Computed values

## TaPt3 [P21/m]
DFT-LDA results
formation energy per atom: -0.8 eV atom⁻¹

## K2O2 [Cmce]
vdW-DF2 results
formation energy per atom: -1.4 eV atom⁻¹
experiment: formation enthalpy = -494.1 kJ/mol (298.15 K)

## CaZn2N2 [P-3m1]
vdW-DF2 results
formation energy per atom: -0.4 eV atom⁻¹

## CsGdZnTe3 [Cmcm]
optB86b-vdW results
formation energy per atom: -1.1 eV atom⁻¹

## Cu2MnIn [Fm-3m, No. 225]
r²SCAN results
formation energy per atom: -0.1 eV atom⁻¹

## AlTi4N3 [P63/mmc, No. 194]
PBE+D3 results
formation energy per atom: -1.6 eV atom⁻¹

## Cu2CdSiS4 [Pmn21, No. 31]
GGA-PBEsol results
formation energy per atom: -0.5 eV atom⁻¹

## tetragonal AgInS2
r2SCAN+D3 results
formation energy per atom: -0.6 eV atom⁻¹